| Compound | Symmetry | Method | G [GPa] | Young's modulus E [GPa] |
|---|---|---|---|---|
| C15 HfW2 | - | r2SCAN meta-GGA | 102 | 267 |
| Sc3MgO | Pm-3m, No. 221 | r2SCAN meta-GGA | 68 | 162 |
| Co7RhPd24 | Pm-3m, No. 221 | r2SCAN meta-GGA | 68 | 182 |
| VW | Cmmm, No. 65 | r2SCAN meta-GGA | 81 | 220 |
| ScZr2Sb | P4_2/mmc, No. 131 | GGA-PBEsol | 43 | 112 |
| Sr3Cu2Sc2O5S2 | I4/mmm | r2SCAN meta-GGA | 51 | 131 |
| CuPSe | Pnma | GGA-PBEsol | 27 | 74 |
| half-Heusler MgCuBi | F-43m | GGA-PBEsol | 32 | 82 |
| SrTi5O11 | P2_1/c, No. 14 | r2SCAN meta-GGA | 70 | 177 |
| Mn4Ni15Sb | P4/mmm, No. 123 | r2SCAN meta-GGA | 95 | 243 |
| MgIrGa | I2_12_12_1, No. 24 | r2SCAN meta-GGA | 65 | 168 |
| Sc5Si3 | P6_3/mcm, No. 193 | r2SCAN+rVV10 | 78 | 184 |